Simulation summary

Calculations on Ag$_2$ZnSiO$_4$ [Pc, no. 7] with DFT-HSE06 yield a calculated minimum vertical band gap of 2.301 eV.

Calculations on AgAl$_2$O$_3$Br [Cm, no. 8] (on the lattice of AgAl2O3I) with DFT-HSE06 yield a calculated minimum vertical band gap of 2.192 eV.

Calculations on LuScZnIn [I4/mmm, no. 139] (+1.5% biaxial strain in the (110) plane) with DFT-HSE06 yield a volume per atom of 22.1 Å^3/atom.

With DFT (LDA), we obtain for Zr$_3$Sc$_3$Ru$_2$Au$_4$ [I4/mmm, no. 139] an E$_{form}$ of -0.70 eV/atom.

Calculations on CdN$_6$ [C2, no. 5] with SCAN0 yield a calculated bandgap energy of 4.43 eV.

With HSE12, we obtain for MgCd3O4 [P-43m] (+0.75% uniaxial strain along [110]) a minimum optical phonon frequency ω$_{min}$ at the Γ point (imaginary modes negative) of 87.95 cm^-1.

With DFT-r2SCAN, we obtain for Ca4BiS2I [I4/mmm] an electron effective mass of 0.32 m_0.

With DFT (LDA), we obtain for Cs2TeCl4IBr [I4mm] (remark: doubtful: it includes the strain energy of another functional's geometry) an energy relative to the composition-weighted average of Cs$_2$TeCl$_4$Br$_2$ and Cs$_2$TeCl$_4$I$_2$ in their I4/mmm forms of 4.413 meV atom⁻¹.